crystal	system	functional	remark	result
N adsorbed on Al-terminated NiAl(111) (CsCl structure, one adatom per cell)	periodic surface cell of 128 Å²	r²SCAN	-	average Al-N bonding distance, added atoms to substrate atoms 1.94 Å; average Ni-N bonding distance, added atoms to substrate atoms 1.88 Å
Al-terminated CsCl-type RuAl(100) under a thin melt-quenched TiN layer	areal atomic density of layer 44 nm⁻², 2 samples averaged, 142 Å² periodic surface cell	r²SCAN	a learned potential made the layer	average Al-N bonding distance, added atoms to substrate atoms 1.98 Å; average Al-Ti bonding distance, added atoms to substrate atoms 2.94 Å; average Ru-N bonding distance, added atoms to substrate atoms 2.09 Å; average Ru-Ti bonding distance, added atoms to substrate atoms 3.33 Å
fcc Al(111) with one adsorbed N atom per cell	111 Å² surface cell	r²SCAN	-	average Al-N bonding distance, added atoms to substrate atoms 1.90 Å
D513 Ni2Al3(11-20) under a thin melt-quenched TiN layer	areal atomic density of layer 44 nm⁻², 2 samples averaged, 135 Å² periodic surface cell	r²SCAN	a learned potential made the layer	average Al-N bonding distance, added atoms to substrate atoms 1.99 Å; average Al-Ti bonding distance, added atoms to substrate atoms 2.92 Å; average Ni-N bonding distance, added atoms to substrate atoms 1.99 Å; average Ni-Ti bonding distance, added atoms to substrate atoms 2.85 Å
D022 Al3Ti(112) with one adsorbed N atom per cell	periodic surface cell of 110 Å²	r²SCAN	-	average Al-N bonding distance, added atoms to substrate atoms 1.87 Å; average Ti-N bonding distance, added atoms to substrate atoms 1.83 Å
Os2Al3-type Ru2Al3(110) with one adsorbed N atom per cell	155 Å² surface cell	r²SCAN	-	average Al-N bonding distance, added atoms to substrate atoms 2.10 Å; average Ru-N bonding distance, added atoms to substrate atoms 1.84 Å